First-principles data

Formula	Symmetry	System	Functional	Remark	Theoretical energy band gap [eV]
HgCoC4N4Se4	I-4	(001) plane strained biaxially by +1.6%	r²SCAN	doubtful: it relaxed to a cell whose proportions differ from the given one's by over 8%	1.81